* Ta3Nb2VN6 [Pm]: DFT (PBE) mean density of states in a window of roughly ±0.4 eV centred on E_F 0.120 states/eV per atom